Simulation summary

- CaLu2AlO [P4/mmm]: GGA-PBEsol resistivity–mean free path product in the basal plane 17.76 10⁻¹⁶ Ω m², ρ × λ parallel to the c axis 22.59 10⁻¹⁶ Ω m², νH 0.212, polycrystalline longitudinal elastic wave velocity vl 4.674 km s⁻¹, polycrystalline shear wave velocity 2.825 km s⁻¹, elastic-constant Debye temperature TD 345.2 K
- YRu2GeP [I4mm]: GGA-PBEsol resistivity–mean free path product in the basal plane 20.24 10⁻¹⁶ Ω m², ρ × λ parallel to the c axis 9.368 10⁻¹⁶ Ω m², νH 0.268, polycrystalline longitudinal elastic wave velocity vl 6.000 km s⁻¹, polycrystalline shear wave velocity 3.377 km s⁻¹, elastic-constant Debye temperature TD 441.6 K
- intermetallic Hf2RuNi [P4/mmm]: r²SCAN resistivity–mean free path product in the basal plane 11.80 10⁻¹⁶ Ω m², ρ × λ parallel to the c axis 7.719 10⁻¹⁶ Ω m²
- RuGe [R-3m], on the lattice of PtGe: GGA-PBEsol resistivity–mean free path product in the basal plane 7.367 10⁻¹⁶ Ω m², ρ × λ parallel to the c axis 8.028 10⁻¹⁶ Ω m²
- Ta2RhRu [P4/mmm], on the lattice of Ta2RhCo: r²SCAN resistivity–mean free path product in the basal plane 5.362 10⁻¹⁶ Ω m², ρ × λ parallel to the c axis 8.391 10⁻¹⁶ Ω m²
- intermetallic TaAgCo2 [P4/mmm], in the unit cell of TaAgAl2: r²SCAN resistivity–mean free path product in the basal plane 6.893 10⁻¹⁶ Ω m², ρ × λ parallel to the c axis 12.56 10⁻¹⁶ Ω m²
- intermetallic Pd2CuIn [P4/mmm]: GGA-PBEsol resistivity–mean free path product in the basal plane 21.84 10⁻¹⁶ Ω m², ρ × λ parallel to the c axis 12.48 10⁻¹⁶ Ω m²
- In2NiCu [P4/mmm]: r²SCAN resistivity–mean free path product in the basal plane 11.11 10⁻¹⁶ Ω m², ρ × λ parallel to the c axis 11.70 10⁻¹⁶ Ω m²
- Nb2Ru [I4/mmm]: BLYP resistivity–mean free path product in the basal plane 8.374 10⁻¹⁶ Ω m²
- intermetallic YHfCu2 [P4/mmm]: r²SCAN resistivity–mean free path product in the basal plane 10.33 10⁻¹⁶ Ω m², ρ × λ parallel to the c axis 24.39 10⁻¹⁶ Ω m²
- ruthenium aluminide (RuAl) [I41/amd], in the unit cell of RuPt: r²SCAN resistivity–mean free path product in the basal plane 8.371 10⁻¹⁶ Ω m², ρ × λ parallel to the c axis 9.523 10⁻¹⁶ Ω m²
- Pd5Sn [R32]: GGA-PBEsol resistivity–mean free path product in the basal plane 9.157 10⁻¹⁶ Ω m², ρ × λ parallel to the c axis 17.10 10⁻¹⁶ Ω m², νH 0.375, polycrystalline longitudinal elastic wave velocity vl 4.669 km s⁻¹, polycrystalline shear wave velocity 2.090 km s⁻¹, elastic-constant Debye temperature TD 282.8 K
- intermetallic IrPd3 [I4/mmm]: SOGGA resistivity–mean free path product in the basal plane 5.320 10⁻¹⁶ Ω m², ρ × λ parallel to the c axis 8.740 10⁻¹⁶ Ω m²
- intermetallic Ti2NbIn [P4/mmm]: r²SCAN resistivity–mean free path product in the basal plane 8.305 10⁻¹⁶ Ω m², ρ × λ parallel to the c axis 20.41 10⁻¹⁶ Ω m²
- yttrium hafnium niobium silicide (Y2HfNbSi2) [P-4m2]: GGA-PBEsol resistivity–mean free path product in the basal plane 18.16 10⁻¹⁶ Ω m², ρ × λ parallel to the c axis 35.73 10⁻¹⁶ Ω m², νH 0.298
- intermetallic MgCuGa [I4mm], in the unit cell of MgPdGa: GGA-PBEsol resistivity–mean free path product in the basal plane 7.663 10⁻¹⁶ Ω m², ρ × λ parallel to the c axis 11.28 10⁻¹⁶ Ω m²
- intermetallic RhPdZnAl [P4mm], in the unit cell of RhPdZnGa: r2SCAN+D3(BJ)-ATM resistivity–mean free path product in the basal plane 11.88 10⁻¹⁶ Ω m², ρ × λ parallel to the c axis 21.62 10⁻¹⁶ Ω m²
- lutetium carbide (Lu2C) [P-3m1]: r2SCAN+D3(BJ)-ATM resistivity–mean free path product in the basal plane 20.43 10⁻¹⁶ Ω m², ρ × λ parallel to the c axis 42.84 10⁻¹⁶ Ω m²
- intermetallic Hf2MoRu [P4/mmm]: r²SCAN resistivity–mean free path product in the basal plane 6.933 10⁻¹⁶ Ω m², ρ × λ parallel to the c axis 9.377 10⁻¹⁶ Ω m²
- intermetallic Ti5Rh [P4/mmm]: GGA-PBEsol resistivity–mean free path product in the basal plane 6.097 10⁻¹⁶ Ω m², ρ × λ parallel to the c axis 24.13 10⁻¹⁶ Ω m², νH 0.312, polycrystalline longitudinal elastic wave velocity vl 5.998 km s⁻¹, polycrystalline shear wave velocity 3.136 km s⁻¹, elastic-constant Debye temperature TD 416.0 K
- intermetallic TaGaAl2 [I4/mmm]: GGA-PBEsol resistivity–mean free path product in the basal plane 47.37 10⁻¹⁶ Ω m², ρ × λ parallel to the c axis 55.45 10⁻¹⁶ Ω m², νH 0.203, polycrystalline longitudinal elastic wave velocity vl 5.895 km s⁻¹, polycrystalline shear wave velocity 3.598 km s⁻¹, elastic-constant Debye temperature TD 474.1 K
- calcium platinum antimonide (Ca2Pt3Sb) [R-3m]: GGA-PBEsol resistivity–mean free path product in the basal plane 20.97 10⁻¹⁶ Ω m², ρ × λ parallel to the c axis 9.249 10⁻¹⁶ Ω m², νH 0.306, polycrystalline longitudinal elastic wave velocity vl 4.232 km s⁻¹, polycrystalline shear wave velocity 2.239 km s⁻¹, elastic-constant Debye temperature TD 276.7 K
- AgCu5 [P4/mmm]: GGA-PBEsol resistivity–mean free path product in the basal plane 7.322 10⁻¹⁶ Ω m², ρ × λ parallel to the c axis 7.638 10⁻¹⁶ Ω m², νH 0.357, polycrystalline longitudinal elastic wave velocity vl 4.810 km s⁻¹, polycrystalline shear wave velocity 2.270 km s⁻¹, elastic-constant Debye temperature TD 329.9 K
- niobium trialuminide (NbAl3) [P4/mmm]: GGA-PBEsol resistivity–mean free path product in the basal plane 8.970 10⁻¹⁶ Ω m², ρ × λ parallel to the c axis 14.60 10⁻¹⁶ Ω m²
- intermetallic HfZn [P4/mmm], in the unit cell of TiZn: GGA-PBEsol resistivity–mean free path product in the basal plane 5.761 10⁻¹⁶ Ω m², ρ × λ parallel to the c axis 13.90 10⁻¹⁶ Ω m²
- alpha-diplatinum silicide: GGA-PBEsol resistivity–mean free path product in the basal plane 17.46 10⁻¹⁶ Ω m², ρ × λ parallel to the c axis 6.243 10⁻¹⁶ Ω m²
- intermetallic Ta2RhCu [P4/mmm]: GGA-PBEsol resistivity–mean free path product in the basal plane 5.897 10⁻¹⁶ Ω m², ρ × λ parallel to the c axis 8.078 10⁻¹⁶ Ω m²
- MoAs [P-6m2], -3% uniaxial strain along [0001], other dimensions held: GGA-PBEsol resistivity–mean free path product in the basal plane 13.13 10⁻¹⁶ Ω m², ρ × λ parallel to the c axis 9.746 10⁻¹⁶ Ω m², E(ε) − E(0) 19.75 meV per atom, σ (uniaxial, tension positive) -13.89 GPa
- strontium copper iridium germanide (SrCuIrGe2) [I-4m2]: GGA-PBEsol resistivity–mean free path product in the basal plane 12.53 10⁻¹⁶ Ω m², ρ × λ parallel to the c axis 14.40 10⁻¹⁶ Ω m², νH 0.319, polycrystalline longitudinal elastic wave velocity vl 3.998 km s⁻¹, polycrystalline shear wave velocity 2.062 km s⁻¹, elastic-constant Debye temperature TD 259.9 K
- intermetallic MgTi2Zn [P4mm]: r²SCAN resistivity–mean free path product in the basal plane 14.48 10⁻¹⁶ Ω m²
- copper indium antimonide (CuInSb) [P3m1]: r²SCAN resistivity–mean free path product in the basal plane 10.04 10⁻¹⁶ Ω m², ρ × λ parallel to the c axis 9.094 10⁻¹⁶ Ω m²
- intermetallic Zr2MoRh [P4/mmm], in the unit cell of Zr2MoAg: r²SCAN resistivity–mean free path product in the basal plane 11.87 10⁻¹⁶ Ω m², ρ × λ parallel to the c axis 14.02 10⁻¹⁶ Ω m²